DFT results

an O vacancy near the interface of amorphous Al2O3 on amorphous InGa3Zn2O8, 0.3 Å into the amorphous InGa3Zn2O8 from interface 1 by DFT-r2SCAN (remark: one site in one model; one charge is only metastable; the glass itself may hold the carrier; includes a wider rearrangement of the stack; a lower structure may be missing; the same calculation in HSE06 missed its lab check) → transition level above valence band of amorphous InGa3Zn2O8 (+2/+1) 2.19 eV, transition level above valence band of amorphous InGa3Zn2O8 (+2/0) 1.72 eV